ωB97M-V//r2SCAN+rVV10 predicts that the reaction Hf(acac)2* + 2 F* → Hf vacancy + HfF2(acac)2(g) at a top Hf atom (originally bonded to 5 F and 1 O) on amorphous HfO2 surface with an F coverage of 6.7 nm⁻² (1.19 nm² cell) (remark: not checked against measurements; a state may be metastable; crowded by its periodic images; one patch of a glass that a learned potential made; the surface is metastable, as it has a lower form) has a ΔE_des of the etch product of 4.51 eV.